| formula | symmetry | case | method | electron work function [eV] |
|---|---|---|---|---|
| Mn2NiBe | P4/nmm | (210) surface | r2SCAN | 3.9 |